Calculated properties

When Fe on Ga's site next to S on N's site in wurtzite GaN (P63mc) (charge +1, spin 5/2, about C3v symmetry, nucleus: Ga with 3 N at 1.91 Å and 1 S at 2.26 Å, 3.75 Å from the atom with the most spin, mean of 3 alike) is calculated with HSE, the CQ(⁶⁹Ga) is 42.5 MHz, the nuclear quadrupole coupling asymmetry η is 0.07, the net spin within the atom's Voronoi cell is 0.006 electrons, the spin-up minus spin-down p occupation in the atom's PAW sphere is 0.002 electrons and the d-orbital spin population in the atom's PAW sphere is 0.002 electrons.